Computed values

The complex formed by Cd replacing Ga and In replacing Ga (CdGa–InGa) in GaN (charge +1, spin 1, about C1 symmetry, nucleus: Cd with 4 N at 2.11 to 2.20 Å, part of the defect, 2.19 Å from the atom with the most spin) was studied in PBEsol on HSE06 geometries (remark: the isotropic part lacks core polarization), where its isotropic part of the hyperfine interaction with cadmium-111 equals 120 MHz and its axial hyperfine parameter b of ¹¹¹Cd (defined by A∥ = a + 2b) equals 9.54 MHz.